Q: What does B1WC give for trigonal CsNa₄LiBi₂ [P3m1] (remark: doubtful: it includes the strain energy of another functional's geometry)?
A: The formation energy referenced to the P3m1 phases of CsNa₅Bi₂ and CsLi₅Bi₂ is 25.40 meV/atom.

Task: estimate the r2SCAN+D3(BJ)-ATM result for orthorhombic Cu₂SiS₃ (010) [Fdd2] (d_slab = 5.5 Å) (remark: doubtful: the result may owe much to the strain of another method's geometry).
Answer: electron affinity (EA) 4.97 eV

Task: estimate the HSE06 result for trigonal GdYPd₆In [P3m1].
Answer: formation energy from the elements -0.89 eV/atom

Task: estimate the HSE06 result for monoclinic RaS₂ (010) [C2/c] (d_slab = 7.2 Å).
Answer: electron affinity (EA) 1.43 eV